Calculated properties

At the PET-OMat-S (machine-learned potential) level, Hg2STe (space group No. 156) (+1% uniaxial strain along [0001]) shows a lowest optical phonon frequency at Γ (imaginary shown as negative) of 27.80 cm⁻¹.